## silver metaborate in C2/c, (001) slab, 5.7 Å film
HSE06 results
computed lowest direct band-gap energy E$_{dir}$: 4.006 eV